First-principles data

Crystal  Space group  Case  expt.  Functional  Remark  Static relative permittivity
alpha-HfNBr  -  at 6 GPa  -  PBE+D3(BJ)  -  15.0
NaCl-type CsH  -  -  -  PBEsol  -  9.7
rutile TiO2  -  -  static permittivity 173 (rutile, single crystal, along the principal crystal axis)  PBEsol  doubtful  440.1
ordered Sn0.5Si0.5C  P63mc, No. 186  -1% uniaxial strain along [0001]  -  PBE  -  12.2